Simulation summary

HfVTe₄ (space group P2/m, monoclinic) by PBE+D3(BJ) -> average interlayer spacing 6.424 angstrom
Hf₂SnS₆ (space group C2/m, monoclinic) by r2SCAN+D3(BJ) -> average interlayer spacing 5.910 angstrom
ordered GeSe₀.₅Te₀.₅ (space group Pmc2₁, orthorhombic), sheet, 2 ML by r2SCAN+rVV10 (remark: doubtful: the cells may differ in a second way, such as a distortion that only some of them made, so their differences needn't come from the stated change) -> average interlayer spacing 6.049 angstrom
NbSnPtS₆ (space group Cm, monoclinic) by PBE+D3(BJ) -> average interlayer spacing 5.644 angstrom